* MnRe5Cd2Ge4 [Cmmm]: GGA-PBEsol (remark: not the ground state; doubtful: the cell and its end members may not have kept one structure) ΔE_mix vs. P6/mmm Mn3CdGe2 and P6/mmm Re3CdGe2 -7.673 meV atom⁻¹